First-principles data

- rearranged configuration of the OH-covered amorphous InGaZnO4 surface after exchange of 1.7 OH groups per nm² for Cl, simulation cell with a 1.16 nm² cross-section parallel to the surface: r2SCAN+rVV10 (remark: from a provisional projection; one patch of a glass that a learned potential made) baseline mean ICOHP per surviving In–O back bond, prior to modification, surface In that goes on to bond 1 added Cl -3.20 eV, ⟨ICOHP⟩ of intact In–O backbonds, after modification, surface In with 1 added Cl -3.14 eV
- HBr-adsorbed a-HfO2 (10.0 HBr/nm², initially bare surface), simulation cell with a 1.20 nm² cross-section parallel to the surface: r2SCAN+rVV10 (remark: a rebuilt layer, which a real surface needn't reach; from a provisional projection; one patch of a glass that a learned potential made) baseline mean ICOHP per surviving Hf–O back bond, prior to modification, surface Hf that goes on to bond 1 added Br -4.94 eV, ⟨ICOHP⟩ of intact Hf–O backbonds, after modification, surface Hf with 1 added Br -4.62 eV
- rearranged bare (010) surface of β-Ga2O3 after bromine replaces 0.7 oxygen atoms per square nanometer in a ratio of 2 Br to one O, simulation cell with a 1.37 nm² cross-section parallel to the surface: r2SCAN+rVV10 (remark: a rebuilt layer, which a real surface needn't reach; from a provisional projection) baseline mean ICOHP per surviving Ga–O back bond, prior to modification, surface Ga that goes on to bond 1 added Br -4.53 eV, ⟨ICOHP⟩ of intact Ga–O backbonds, after modification, surface Ga with 1 added Br -5.40 eV
- a rearranged form of hydroxylated hexagonal La2O3(0001), with OH, after adsorbing 1.7 HCl per nm², 1.20 nm² cell: r2SCAN+rVV10 (remark: a rebuilt layer, which a real surface needn't reach; from a provisional projection) baseline mean ICOHP per surviving La–O back bond, prior to modification, surface La that goes on to bond 1 added Cl -3.19 eV, ⟨ICOHP⟩ of intact La–O backbonds, after modification, surface La with 1 added Cl -3.15 eV